{"compound": "La3Pd7Au2", "space_group": "No. 166", "method": "r²SCAN", "average La Bader charge [e]": 1.54, "average Pd Bader charge [e]": -0.51, "average Au Bader charge [e]": -0.52}
{"compound": "CaGe7N10", "space_group": "No. 7", "method": "r²SCAN", "average Ca Bader charge [e]": 1.62, "average Ge Bader charge [e]": 2.15, "average N Bader charge [e]": -1.67}
{"compound": "ordered NiGe0.5Si0.5", "space_group": "No. 31", "method": "r²SCAN", "average Ni Bader charge [e]": -0.33, "average Ge Bader charge [e]": 0.16, "average Si Bader charge [e]": 0.50}
{"compound": "MgRh6GeAs3", "space_group": "No. 187", "method": "r²SCAN", "average Mg Bader charge [e]": 1.65, "average Rh Bader charge [e]": -0.29, "average Ge Bader charge [e]": 0.42, "average As Bader charge [e]": -0.10}
{"compound": "ScZr2TiCo2", "space_group": "No. 72", "method": "r²SCAN", "average Sc Bader charge [e]": 1.29, "average Zr Bader charge [e]": 1.08, "average Ti Bader charge [e]": 1.03, "average Co Bader charge [e]": -2.25}
{"compound": "Rb5TlI6", "space_group": "C2/m", "method": "r2SCAN+rVV10", "average Rb Bader charge [e]": 0.82, "average Tl Bader charge [e]": 0.61, "average I Bader charge [e]": -0.79}
{"compound": "Ti3Pd4Zn4", "space_group": "No. 71", "method": "r²SCAN", "average Ti Bader charge [e]": 1.42, "average Pd Bader charge [e]": -1.03, "average Zn Bader charge [e]": -0.03}
{"compound": "AgAlP2Se6", "space_group": "C2", "method": "r2SCAN+rVV10", "average Ag Bader charge [e]": 0.38, "average Al Bader charge [e]": 2.20, "average P Bader charge [e]": 0.38, "average Se Bader charge [e]": -0.56}